Simulation summary

At the DFT (r2SCAN) level, a CaRhCoP2(100) slab in I-4m2, #119 (slab thickness = 5.8 Å) shows a work function of 4.20 eV.
According to HSEsol, CaMg2La in Fm-3m has an electronic density of states near the Fermi level (within about 0.4 eV) of 0.696 states/eV per atom.
At the r2SCAN+SOC level, a Hf_Ta center (next to 4 Ir and 4 Mo) in Ta4Mo3Ir in Pmmm, #47 (12.5% Hf substitution) (remark: doubtful: the average over energy may be far from the value at the Fermi level itself, and can even change the other way) shows an electronic density of states near the Fermi level (within about 0.4 eV) of 0.546 states/eV per atom.
According to DFT (LDA), Na substituting for Si in stishovite (SiO2) in P42/mnm (12.5% Na) (remark: doubtful: the moment doesn't fit the electron count, so bands are partly filled on this k-mesh) has a total spin moment ms of the cell of 1.253 μ_B and a max. atomic spin moment ms of 0.368 μ_B.
At the optB88-vdW level, a La3Ni3Ge2(010) slab in Cmcm, #63 (slab thickness = 10.3 Å) shows a work function of 1.78 eV.
According to r2SCAN+SOC, a SrLaPt2P2(11-20) slab in P-3m1, #164 (slab thickness = 8.3 Å) has a work function of 3.70 eV.
According to hybrid DFT (HSE06), TiAgAl2 in P4mm has an electronic density of states near the Fermi level (within about 0.4 eV) of 0.407 states/eV per atom.
Experiment gives undoped ZnS (β, F-43m) a band gap of 3.6 eV (0 K). According to hybrid DFT (HSE06), a Sc_Zn center in sphalerite (ZnS) (site fraction 1/27) (remark: doubtful: the k-mesh, or the interpolation on it, may be too coarse) has a calculated largest gap near EF of 3.131 eV, a total spin moment ms of the cell of 1 μ_B and a max. atomic spin moment ms of 0.014 μ_B.
At the HSE06@PBE level, a free-standing 2D crystal of ordered As2S1.5Te1.5 (remark: doubtful) shows an IP of 6.05 eV.
According to PBEsol+SOC, a (001)-cut slab of CoNi2Al2 (~7 Å thick, indexed on the ordered crystal's axes, outermost Ni replaced by Pt) has a work function of 5.48 eV.
At the r2SCAN+SOC level, a Ca2YAg(110) slab in P4mm, #99 (slab thickness = 7.7 Å) (remark: doubtful: it includes the strain energy of another functional's geometry) shows a γ_surf of 0.67 J/m2.
At the MACE-MPA-0 (machine-learned potential) level, ordered MoAs0.5P0.5 in Pmc21, #26 shows an E_f of -0.41 eV/atom.
At the hybrid DFT (HSE06) level, an alpha-TiPt(110) slab (slab thickness = 5.9 Å) shows a work function of 4.20 eV.
According to DFT (PBEsol), a TlHF2(100) slab in I4/mcm, #140 (slab thickness = 14.6 Å) has a calculated electronic band gap of 3.48 eV.
According to WC, an ordered Ga0.8Al0.2Sb(100) slab in I-4, #82 (slab thickness = 9.7 Å) (remark: doubtful: it includes the strain energy of another functional's geometry) has a γ_surf of 0.69 J/m2.
According to DFT (r2SCAN), HfMnIrRh in F-43m, #216 (remark: doubtful: it includes the strain energy of another functional's geometry) has an E_f of -0.81 eV/atom.
At the hybrid DFT (HSE06) level, the (110) surface of Nb3Ag2 in I4/mmm (7.1 Å film) (remark: doubtful: it includes the strain energy of another functional's geometry) shows a γ_surf of 1.79 J/m2.
At the rev-vdW-DF2 level, the (11-20) surface of Nb4AlGeC2 in P-6m2 (7.9 Å film) shows an electronic density of states near the Fermi level (within about 0.2 eV) of 0.626 states/eV per atom.
According to vdW-DF, ScIrCoIn in F-43m (remark: doubtful: it includes the strain energy of another functional's geometry) has an E_f of -0.39 eV/atom.
According to DFT (PBEsol), Ba2SrAg in Pnma, #62 has a calculated electronic band gap of 0.00 eV.
According to DFT (r2SCAN), a V_S^{0} center (site 3 of 5) in Mg2Pb5S5Se2 in Cm, #8 (supercell size: 42 atoms, reference: pure elements) has a ΔEf of 2.26 eV.
At the DFT (r2SCAN) level, an Al_Sn center in hexagonal Ti3Sn (site fraction 1/6) shows an electronic density of states near the Fermi level (within about 0.4 eV) of 1.047 states/eV per atom.
According to DFT (LDA), a Bi_Sn center in kesterite Cu2ZnSnS4 (site fraction 1/5) (remark: doubtful: the moment doesn't fit the electron count, so bands are partly filled on this k-mesh) has a calculated largest gap near EF of 0.400 eV and a calculated HOMO-LUMO energy gap ΔEHL of 0.000 eV.
At the hybrid DFT (HSE06) level, Zr3N2 in R3m, #160 shows an electronic density of states near the Fermi level (within about 0.2 eV) of 0.548 states/eV per atom.
According to PET-OMat-S (machine-learned potential), RuNi in P3m1, #156 has a volume of 12.5 Å³ per atom.
According to DFT (PBEsol), the (001) surface of Fe3Pt2Pd in P2/m (6.5 Å film) has a net magnetization of 1.70 μB per atom.
At the rev-vdW-DF2 level, RuAg2SOF4 in Cm, #8 shows a volume of 14.7 Å³ per atom.
According to rev-vdW-DF2, a V_Sn^{0} center in CdSn2Te3 in I4/mmm, #139 (30 atoms/cell) has an electronic density of states near the Fermi level (within about 0.4 eV) of 0.308 states/eV per atom.
According to optPBE-vdW, the (001) surface of Ca2RuSi2 in C2/m (8.8 Å film) (remark: doubtful: it includes the strain energy of another functional's geometry) has a γ_surf of 0.98 J/m2.
According to DFT (r2SCAN), a Bi_Pd^{0} center (site 7 of 7) in Pd14CuBi in Amm2, #38 (32 atoms/cell) has an average outward breathing displacement of the defect's nearest neighbours of 0.045 Å and a largest atomic shift in the host crystal of 0.212 Å.
At the hybrid DFT (HSE06) level, a Sb_As^{0} center in PtSbAs in P213, #198 (48 atoms/cell) shows a calculated largest gap near EF of 0.290 eV and a calculated HOMO-LUMO energy gap ΔEHL of 0.290 eV.
According to r2SCAN+D3(BJ), a neutral Sn vacancy in CsKZnSn in P21/m (32-atom cell) has a total spin moment ms of the cell of 0.000 μ_B and a max. atomic spin moment ms of 0.021 μ_B.